First-principles data

compound & space group & case & theory & remark & formation energy [eV] \\
\hline
Zn3AsBr2I & Pm & neutral Br vacancy (3-fold site), 28-atom cell, from the pure elements & DFT (r2SCAN) & - & 4.10 \\
Sc3NbO & Pm-3m & neutral O vacancy, 40-atom cell, from the pure elements & MACE-MPA-0 (machine-learned potential) & - & 6.19 \\
Pd1 Pt6 Sn1 & P4/mmm & neutral Sn antisite on the Pd site (Sn_Pd), 32-atom cell, from the pure elements & PET-OMat-S (machine-learned potential) & - & -1.39 \\
Hg1 S2 Zr1 & R-3m & neutral vacant Hg site (Va_Hg), 28-atom cell, from the pure elements & hybrid DFT (HSE06) & doubtful: it includes the strain energy of another functional's geometry & -0.01 \\
AlB2-type UB2 & - & neutral O interstitial (O_i), 36-atom cell, U-rich & rMS-RPBEl & doubtful: it includes the strain energy of another functional's geometry & 0.24 \\
La1 S1 Se1 Y1 & R3m & neutral vacant Y site (Va_Y), 28-atom cell, from the pure elements & MS-PBEl & doubtful: it includes the strain energy of another functional's geometry & 1.54 \\
Cd2 Mg2 S3 Se1 & Cm & neutral vacant Mg site (Va_Mg) (next to 3 S and 1 Se), 32-atom cell, from the pure elements & hybrid DFT (HSE06) & doubtful: it includes the strain energy of another functional's geometry & 5.92 \\
LaY2Cu2Al7 & C2/m & neutral La-on-Y antisite, 36-atom cell, from the pure elements & DFT (r2SCAN) & - & 0.43 \\